Q: What does r2SCAN give for orthorhombic RbCsSiBrI5 [Imm2, orthorhombic] (+0.8% (001) biaxial strain)?
A: The lattice constant a is 8.134 Å, the lattice constant b is 8.185 Å, the lattice constant c is 11.18 Å, the density is 4.287 g/cm³, the mean distance to the nearest neighbour is 2.923 Å and the shortest distance from Rb to its first shell of neighbours is 4.008 Å.

Task: estimate the LDA result for orthorhombic CuCoNb [Imma, orthorhombic] (-1.6% (001) biaxial strain).
Answer: magnetic moment 0.00 μB per atom

Q: What does PBEsol give for rhombohedral Mo8ZrHf3 [R3m, rhombohedral] (+0.8% (0001) biaxial strain)?
A: The strain normal to the (0001) plane is -0.827 %.

Q: What does GLLB-SC give for monoclinic SnGeSeTe [Pm, monoclinic] ([100], [010] shear strain component = +1.8%)?
A: The theoretical smallest direct gap is 1.090 eV.

Task: estimate the PBE result for trigonal Zn6Se5Te [P3m1, trigonal].
Answer: elastic Debye temperature 254.5 K

Task: estimate the PBEsol+SOC result for TiMo [Cmmm].
Answer: density of states at the Fermi level 1.190 states/eV per atom and mean Fermi velocity 4.317 10⁵ m/s

Q: What does HSE06@PBE give for CSi4 [C2]?
A: The theoretical smallest direct gap is 1.075 eV.

Q: What does PBE give for TaNb5Co10C4 [P4/m]?
A: The largest spin moment on one atom is 0.740 μB.